Calculated properties

GGA-PBEsol run on 5-atom Bi cluster on Si(100)-(2×1):H with one H on each dimer atom, unreacted with the surface (remark: the same calculation in r2SCAN+rVV10 missed its lab check; the flat form isn't level) finished: energy of the heaped or upright form less the flat-lying form = -1.07 eV
r2SCAN+rVV10 run on supported Mo_5 cluster on bare TiN(111), Ti-terminated, unreacted with the surface (remark: this method missed its lab check; the program warned about an electronic state; the slab's magnetism may be an artefact) finished: energy of the heaped or upright form less the flat-lying form = 1.33 eV
r2SCAN+rVV10 run on Sb3 cluster on freestanding monolayer MoS2 with one in 16 top S atoms missing, unreacted with the surface (remark: this method missed its lab check; the flat form isn't level) finished: energy of the heaped or upright form less the flat-lying form = -0.80 eV
HSE06+D3(BJ)//r2SCAN+rVV10 run on a 4-atom In cluster on bare AlN(10-10), unreacted with the surface (remark: the same calculation in r2SCAN+rVV10 missed its lab check) finished: energy of the heaped or upright form less the flat-lying form = 0.76 eV